Computed values

Calculations on CuNa4O3 (Cc) (temperature: 300) with DFT (r2SCAN) (remark: without scattering by spins) yield a κL along the highest-κ direction at 300 K (r2SCAN, BTE) of 1.24 W/m-K, an isotropic average of the lattice thermal conductivity tensor at 300 K without isotopic disorder (phonon Boltzmann equation, r2SCAN meta-GGA) of 1.15 W/m-K, a κ_lat along the a axis at 300 K from the phonon Boltzmann equation in r2SCAN of 1.05 W/m-K, a BTE-calculated b-direction phonon thermal conductivity κph at 300 K in r2SCAN of 1.15 W/m-K and a lattice contribution to the c-axis thermal conductivity at 300 K from Boltzmann transport theory at the r2SCAN level of 1.20 W/m-K.
With DFT (r2SCAN), we obtain for corundum-type Ga2O3 a total magnetic moment per atom of 0.00 μ_B/atom.
With DFT (r2SCAN), we obtain for BaCu10Y (Pmmm) a mass per unit volume of 7.66 g/cm^3, an E_compound − E_competing phases of 35 meV per atom, an energy of cohesion of 3.83 eV/atom and a density of states at the Fermi energy of 0.46 per eV per atom.
Calculations on the (231) surface of MnAl4 (I4/m) with DFT (r2SCAN) yield a surface energy per unit area of 1.14 J/m².
With r2SCAN+U, we obtain for MnO6Ti2 (C2/m) a total magnetic moment per atom of 0.00 μ_B/atom.
Calculations on the (210) InNi4Sc surface (F-43m) (NSP calculation) with DFT (r2SCAN) yield a surface energy per unit area of 2.01 J/m².
Calculations on the (11-20) Mg5Rh2 surface (P63/mmc) with DFT (PBEsol) yield a workfunction of 3.84 eV.
Calculations on Ca2CuLiN2 (P42/mnm) with r2SCAN+rVV10 yield a mass per unit volume of 3.28 g/cm^3, an E_compound − E_competing phases of -38 meV per atom and an energy of cohesion of 4.08 eV/atom.
Calculations on InKTe2 (I4/mcm) with r2SCAN+rVV10 yield a total magnetic moment per atom of 0.00 μ_B/atom.
With DFT (r2SCAN), we obtain for the (11-20) surface of Ba3SrZn2W2O12 (R3m) a surface energy per unit area of 1.01 J/m².
Calculations on AlAsCdSe (Pmm2) with r2SCAN+rVV10 yield a mass per unit volume of 4.82 g/cm^3, an E_compound − E_competing phases of 63 meV per atom and an energy of cohesion of 3.31 eV/atom.
Calculations on Au3Pd4 (C2/m) with DFT (r2SCAN) yield a mass per unit volume of 15.06 g/cm^3, an E_compound − E_competing phases of 10 meV per atom, an energy of cohesion of 3.90 eV/atom and a density of states at the Fermi energy of 1.00 per eV per atom.